Calculated properties

1. FePd9Ag2 in P4/mmm, No. 123, neutral Pd vacancy (site 2 of 4), 24 atoms/cell: optPBE-vdW density of states within about 0.4 eV of the Fermi level 0.970 states/eV per atom, spin polarisation near the Fermi level -22.28 %, net spin moment of the cell 9.425 μB, largest spin moment on one atom 3.249 μB
2. ZrPd3 in Pm-3m, No. 221, neutral Pd antisite on the Zr site, 32 atoms/cell: revTPSS (remark: doubtful: the average over energy may be far from the value at the Fermi level itself, and can even change the other way) density of states within about 0.4 eV of the Fermi level 0.311 states/eV per atom
3. Co2AlSi2 in P-3m1, No. 164, Ge substitutional on Co, 1/12 substitution: TM density of states within about 0.4 eV of the Fermi level 0.250 states/eV per atom
4. ordered W0.25Mo0.75C in Pmn21, No. 31: DFT (r2SCAN) density of states within about 0.4 eV of the Fermi level 0.197 states/eV per atom
5. Co8Ge5Si3 in R3: DFT-LDA density of states within about 0.4 eV of the Fermi level 0.551 states/eV per atom
6. Y2HfRh2 in P4/mbm, No. 127, neutral Rh vacancy, 30 atoms/cell: DFT (r2SCAN) density of states within about 0.4 eV of the Fermi level 0.758 states/eV per atom
7. MgMoIr2 in P4/mmm, No. 123, Ru substitutional on Ir, 1/16 substitution: DFT (r2SCAN) density of states within about 0.4 eV of the Fermi level 0.579 states/eV per atom
8. PtAu3Ag4 in P-1: GAM density of states within about 0.4 eV of the Fermi level 0.319 states/eV per atom